Calculated properties

formula  case  theory  remark  excess s-electron population in the atomic sphere over that of the same atom in the absence of the defect
a-InGaZnO4 (cooling rate 270 K/ps)  Ga atom (with a share of the trapped electrons; neighbours O at 1.85, 1.92 and 1.95 Å; nearest metal In at 2.62 Å; 2.16 Å from the defect) at an O vacancy holding one H (charge -1; as H on metal; the missing O was bonded to 1 In, 1 Ga and 2 Zn; nearest metals Zn at 1.8 Å, In at 2.0 Å, Ga at 2.2 Å, Zn at 2.3 Å and In at 3.4 Å)  r2SCAN  a learned potential made the glass; it may ionize in a larger cell; metals trap two of the electrons, and in HSE06 such forms are almost never as stable as charge +1; includes a lasting rearrangement of the glass  0.11